First-principles data

Task: estimate the DFT-PBEsol result for face-centered cubic lithium (+3% biaxial strain in the (111) plane).
Answer: average DOS within approximately ±0.2 eV of the Fermi level 0.496 states/eV per atom, avg. Fermi velocity vF 8.023 10⁵ m/s, total energy per atom referenced to zero strain 3.587 meV per atom and half-trace of the in-plane stress tensor (compression negative) 0.834 GPa

Q: What does DFT-PBEsol give for cobalt monoboride (Pnma) (+1% uniaxial strain along [100]) (remark: doubtful)?
A: The average DOS within approximately ±0.2 eV of the Fermi level is 0.200 states/eV per atom.

Task: estimate the PW91 result for A15 Nb3Pt (Pm-3n).
Answer: average DOS within approximately ±0.2 eV of the Fermi level 1.221 states/eV per atom

Q: What does DFT-PBEsol give for a 2D sheet of AuGaSeTe?
A: The average DOS within approximately ±0.2 eV of the Fermi level is 0.600 states/eV per atom.

Task: estimate the r²SCAN+rVV10 result for WReSe3Te (P3m1).
Answer: average DOS within approximately ±0.2 eV of the Fermi level 0.460 states/eV per atom

Task: estimate the DFT (LDA) result for Hf2Ta3C5 (C2/m) (-1% uniaxial strain along [010]).
Answer: average DOS within approximately ±0.2 eV of the Fermi level 0.271 states/eV per atom

Q: What does WC give for MgCu3O4 (P3m1)?
A: The average DOS within approximately ±0.2 eV of the Fermi level is 0.929 states/eV per atom.

Task: estimate the DFT-PBE result for CoZnO2 (R-3m) (started as C2/m) (remark: doubtful).
Answer: average DOS within approximately ±0.2 eV of the Fermi level 0.728 states/eV per atom

Task: estimate the DFT-PBEsol result for Sc2RuBiO6 (R3) (+0.75% biaxial strain in the (0001) plane).
Answer: average DOS within approximately ±0.2 eV of the Fermi level 0.488 states/eV per atom, near-EF spin polarization -97.68 % and highest spin moment of any atom 0.809 Bohr magnetons

Q: What does DFT-PBE give for AgAl3 (Cmmm) (-0.8% uniaxial strain along [010])?
A: The average DOS within approximately ±0.2 eV of the Fermi level is 0.357 states/eV per atom.

Q: What does DFT-PBE give for RuRhAl2 (P4/mmm)?
A: The average DOS within approximately ±0.2 eV of the Fermi level is 0.409 states/eV per atom, the avg. Fermi velocity vF is 5.567 10⁵ m/s, the direction-averaged ωp is 5.805 eV, the unscreened plasma energy in the basal plane is 5.907 eV, the Drude plasma energy ħω_p along the c axis is 5.593 eV and the orientation-averaged ρλ product is 11.20 10⁻¹⁶ Ω m².

Task: estimate the DFT-PBEsol result for NbSn2S6 (P-3m1).
Answer: average DOS within approximately ±0.2 eV of the Fermi level 0.260 states/eV per atom